Computed values

[DFT (PBEsol)] Mg6IrBi2 (P31m): average DOS within approximately ±0.4 eV of the Fermi level = 0.368 states/eV per atom
[DFT (PBEsol)] LiTl2TiCl6 (R-3), Pb at the Tl position (Pb_Tl), 1 of 8 replaced: average DOS within approximately ±0.4 eV of the Fermi level = 0.400 states/eV per atom, spin polarisation of the electronic states near the Fermi level = 99.11 %, total magnetization of the cell = 5 μB, max. atomic spin moment m_s = 1.044 μB
[DFT (PBEsol)] BaMgPdAl (R3m), Pb at the Al position (Pb_Al), 1 of 8 replaced: average DOS within approximately ±0.4 eV of the Fermi level = 0.730 states/eV per atom
[DFT (r2SCAN)] SrLa5In4 (P4/mmm): average DOS within approximately ±0.4 eV of the Fermi level = 0.938 states/eV per atom
[hybrid DFT (HSE06)] LiCa2RuO6 (P2_1/c), neutral antisite Li on the Ru sublattice (Li_Ru), simulation box of 40 atoms: average DOS within approximately ±0.4 eV of the Fermi level = 0.106 states/eV per atom, spin polarisation of the electronic states near the Fermi level = -71.09 %, total magnetization of the cell = 3 μB, max. atomic spin moment m_s = 0.725 μB
[DFT (PBEsol)] Ba2Mg3Ag (R-3m): average DOS within approximately ±0.4 eV of the Fermi level = 0.879 states/eV per atom
[mBEEF] Nb3Co (Pm-3n), Rh substituting for Co, 1 in 8: average DOS within approximately ±0.4 eV of the Fermi level = 0.961 states/eV per atom
[DFT (PBEsol)] TaFeCo4 (F-43m), neutral Ta vacancy (V_Ta), simulation box of 24 atoms: average DOS within approximately ±0.4 eV of the Fermi level = 1.213 states/eV per atom, spin polarisation of the electronic states near the Fermi level = -53.66 %, total magnetization of the cell = 30.45 μB, max. atomic spin moment m_s = 2.773 μB
[hybrid DFT (HSE06)] Sr3NbFe2O9 (P-3m1), neutral O interstitial, 45-atom cell: average DOS within approximately ±0.4 eV of the Fermi level = 0.080 states/eV per atom, spin polarisation of the electronic states near the Fermi level = 100 %, total magnetization of the cell = 27 μB, max. atomic spin moment m_s = 3.976 μB
[DFT (PBEsol)] Sc3Ru2Ni (P4/mmm): average DOS within approximately ±0.4 eV of the Fermi level = 0.546 states/eV per atom
[optB88-vdW] ZrRh6Ge4 (P-6m2), Sn at the Ge position (Sn_Ge) (6-fold site), doped with 25% tin: average DOS within approximately ±0.4 eV of the Fermi level = 0.480 states/eV per atom
[DFT (r2SCAN)] Ta4RhGa (I422): average DOS within approximately ±0.4 eV of the Fermi level = 0.845 states/eV per atom
[DFT (r2SCAN)] Pd4PtNiGe3 (P1), neutral antisite Pt on the Ge sublattice (Pt_Ge) (site 3 of 3), simulation box of 27 atoms: average DOS within approximately ±0.4 eV of the Fermi level = 0.439 states/eV per atom
[SOGGA] Zr4CuN2 (P21/m), W substituting for Zr (16-fold site), 1 in 16: average DOS within approximately ±0.4 eV of the Fermi level = 0.465 states/eV per atom
[DFT (r2SCAN)] ScZrRh2 (P4/mmm), Nb substituting for Sc, 1 in 8: average DOS within approximately ±0.4 eV of the Fermi level = 0.663 states/eV per atom
[mTASK] W2Re2SSe7 (P1), neutral interstitial F atom (F_i), simulation box of 24 atoms: average DOS within approximately ±0.4 eV of the Fermi level = 0.279 states/eV per atom
[optB86b-vdW] La2Zn3Ga2 (C2/m): average DOS within approximately ±0.4 eV of the Fermi level = 0.616 states/eV per atom
[DFT (r2SCAN)] La2TiIr3Si4 (C222): average DOS within approximately ±0.4 eV of the Fermi level = 0.611 states/eV per atom
[DFT (PBEsol)] Ti2IrSi2 (C2/m), Mn at the Ir position (Mn_Ir), 1 of 6 replaced: average DOS within approximately ±0.4 eV of the Fermi level = 0.647 states/eV per atom
[r2SCAN+rVV10] Pt3S2Se2Te2 (Cm), neutral S interstitial, 36-atom cell: average DOS within approximately ±0.4 eV of the Fermi level = 0.232 states/eV per atom
[hybrid DFT (HSE06)] ScTe3, neutral Sc vacancy (V_Sc) in a sheet, simulation box of 32 atoms (remark: doubtful): average DOS within approximately ±0.4 eV of the Fermi level = 0.342 states/eV per atom
[DFT (PBEsol)] Y3IrCu2Al3 (P-62m): average DOS within approximately ±0.4 eV of the Fermi level = 0.834 states/eV per atom
[hybrid DFT (HSE06)] PdCu4In (F-43m): average DOS within approximately ±0.4 eV of the Fermi level = 0.250 states/eV per atom
[hybrid DFT (HSE06)] MgLaY (I4mm), Cd at the Mg position (Cd_Mg), 1 of 9 replaced: average DOS within approximately ±0.4 eV of the Fermi level = 0.991 states/eV per atom